[r2SCAN+rVV10] monoclinic WSnTiO7 (P21): net magnetic moment = 0.00 μB per atom
[r2SCAN meta-GGA] β-brass (CuZn) (Pm-3m): net magnetic moment = 0.00 μB per atom
[r2SCAN meta-GGA] monoclinic AlMg3Ca6 (P21/m): net magnetic moment = 0.00 μB per atom
[r2SCAN meta-GGA] monoclinic Be3MgO4 (P21): net magnetic moment = 0.00 μB per atom
[r2SCAN+rVV10] tetragonal BiNi2Mn (P4/mmm): net magnetic moment = 0.00 μB per atom
[r2SCAN meta-GGA] orthorhombic AlNi2Ba (Pnma): net magnetic moment = 0.00 μB per atom
[r2SCAN meta-GGA] Ba2Sb (I4/mmm): net magnetic moment = 0.00 μB per atom
[r2SCAN meta-GGA] monoclinic TaSc2CuN4 (P21/c): net magnetic moment = 0.00 μB per atom